Calculated properties

## cubic CsSnBr₃
LDA results
calculated band gap: 0.17 eV